At the MVS level, Pb2ZnGe2O7 (space group P-421m) (at 3 GPa) shows a calculated lowest direct band-gap energy E_dir of 2.472 eV.